PET-OMat-S (machine-learned potential) run on LuScPBi in P2/m, 1 + 1 superlattice finished: shear modulus (Hill average) = 23.11 GPa, Young's modulus (Hill average) = 62.60 GPa, Poisson's ratio (Hill average) = 0.354, longitudinal speed of sound in a polycrystal = 3.584 km/s, transverse speed of sound in a polycrystal = 1.702 km/s, elastic Debye temperature = 197.8 K
SevenNet-0 (machine-learned potential) run on O4TiW in Cmmm, 1 + 1 superlattice (remark: doubtful: it relaxed to a cell whose proportions differ from the given one's by over 8%) finished: shear modulus (Hill average) = 39.30 GPa, Young's modulus (Hill average) = 111.1 GPa, highest zone-centre vibration of the computed cell = 669.7 cm⁻¹, Poisson's ratio (Hill average) = 0.413, longitudinal speed of sound in a polycrystal = 6.136 km/s, transverse speed of sound in a polycrystal = 2.357 km/s
PET-MAD-S 1.6 (machine-learned potential) run on Cl2CsISn in P4/mmm finished: shear modulus (Hill average) = 9.71 GPa, Young's modulus (Hill average) = 25.30 GPa, elastic constant C11 = 47.46 GPa, elastic constant C12 = 15.83 GPa, elastic constant C13 = 4.70 GPa, elastic constant C33 = 48.29 GPa
PET-MAD-S 1.6 (machine-learned potential) run on In2GaAlSb2As2 in P-4m2, 4 + 4 superlattice finished: shear modulus (Hill average) = 27.39 GPa, Young's modulus (Hill average) = 70.04 GPa, elastic constant C11 = 94.96 GPa, elastic constant C12 = 23.22 GPa, elastic constant C13 = 39.88 GPa, elastic constant C33 = 78.13 GPa
Stillinger-Weber (force field) run on Cd4S3Se3Zn2 in Pm, 1 + 1 superlattice finished: shear modulus (Hill average) = 36.02 GPa, Young's modulus (Hill average) = 91.24 GPa
EAM (force field) run on CoNi2Pd in P2/m finished: shear modulus (Hill average) = 59.59 GPa, Young's modulus (Hill average) = 159.1 GPa, highest zone-centre vibration of the computed cell = 293.4 cm⁻¹
Stillinger-Weber (force field) run on ordered Cd0.75Zn0.25S0.5Te0.5 in Pm finished: shear modulus (Hill average) = 29.36 GPa, Young's modulus (Hill average) = 75.25 GPa, highest zone-centre vibration of the computed cell = 397.3 cm⁻¹, Poisson's ratio (Hill average) = 0.282, longitudinal speed of sound in a polycrystal = 4.237 km/s, transverse speed of sound in a polycrystal = 2.336 km/s
PBEsol run on Si2Sn in I41/amd (remark: doubtful) finished: shear modulus (Hill average) = 41.00 GPa, Young's modulus (Hill average) = 103.0 GPa, elastic constant C11 = 124.1 GPa, elastic constant C12 = 37.62 GPa, elastic constant C13 = 48.53 GPa, elastic constant C33 = 115.4 GPa
PET-MAD-S 1.6+D3(BJ) (machine-learned potential) run on In3Ga3P2As2Sb2 in Pmn21, 2 + 2 superlattice finished: shear modulus (Hill average) = 30.94 GPa, Young's modulus (Hill average) = 78.97 GPa, Poisson's ratio (Hill average) = 0.276, Vickers hardness (empirical estimate) = 4.673 GPa, longitudinal speed of sound in a polycrystal = 4.327 km/s, transverse speed of sound in a polycrystal = 2.407 km/s
PET-MAD-S 1.6 (machine-learned potential) run on ordered Nb3Al0.5Ga0.5 in P-4m2, 2 + 2 superlattice finished: shear modulus (Hill average) = 52.40 GPa, Young's modulus (Hill average) = 138.8 GPa, Poisson's ratio (Hill average) = 0.325, longitudinal speed of sound in a polycrystal = 5.090 km/s, transverse speed of sound in a polycrystal = 2.595 km/s, elastic Debye temperature = 333.8 K
EAM (force field) run on FeNi6Pt in R-3m, 2 + 2 superlattice finished: shear modulus (Hill average) = 72.07 GPa, Young's modulus (Hill average) = 191.7 GPa
GFN1-xTB (tight binding) run on ordered GaAs0.5P0.5 in P-4m2, 3 + 3 superlattice finished: shear modulus (Hill average) = 32.23 GPa, Young's modulus (Hill average) = 82.57 GPa, Poisson's ratio (Hill average) = 0.281, Vickers hardness (empirical estimate) = 4.867 GPa, longitudinal speed of sound in a polycrystal = 4.910 km/s, transverse speed of sound in a polycrystal = 2.711 km/s
MACE-MPA-0 (machine-learned potential) run on TaNb3C4 in Pmm2 finished: shear modulus (Hill average) = 148.6 GPa, Young's modulus (Hill average) = 390.2 GPa, highest zone-centre vibration of the computed cell = 644.9 cm⁻¹
Stillinger-Weber (force field) run on Hg2STe2Zn in P3m1 finished: shear modulus (Hill average) = 14.76 GPa, Young's modulus (Hill average) = 40.50 GPa, elastic constant C11 = 66.86 GPa, elastic constant C12 = 42.14 GPa, elastic constant C13 = 42.97 GPa, elastic constant C33 = 89.31 GPa
MACE-MPA-0 (machine-learned potential) run on HfTiPdZn in P4/mmm, 2 + 2 superlattice finished: shear modulus (Hill average) = 33.50 GPa, Young's modulus (Hill average) = 91.33 GPa, elastic constant C11 = 129.7 GPa, elastic constant C12 = 111.5 GPa, elastic constant C13 = 97.65 GPa, elastic constant C33 = 130.8 GPa
PET-OMAD-S (machine-learned potential) run on PtPdGe2 in Pmc21 finished: shear modulus (Hill average) = 50.67 GPa, Young's modulus (Hill average) = 136.2 GPa, highest zone-centre vibration of the computed cell = 241.1 cm⁻¹